DFT results

HSE06 predicts that Sr3Lu4O9 (R3) has a calculated widest gap in the density of states around EF of 4.986 eV and a calculated occupied-unoccupied gap of 4.986 eV.
HSE06 predicts that Ag substituting for Hg in Cu2HgO4 (I41/a) (1 in 4) has a calculated widest gap in the density of states around EF of 0.886 eV, a calculated occupied-unoccupied gap of 0.886 eV, a total magnetic moment per cell of 1 Bohr magnetons and a maximum site-projected spin moment of 0.493 Bohr magnetons.